According to DFT-PBE, ordered Hf₀.₇₅Zr₀.₂₅O₂ (P1̄) has a highest zone-centre vibration of the computed cell of 691.5 cm⁻¹ and an energy relative to the I-42m order of -0.111 meV/atom.
At the DFT-PBEsol level, NaCl-type SnS shows a highest zone-centre vibration of the computed cell of 221.1 cm⁻¹.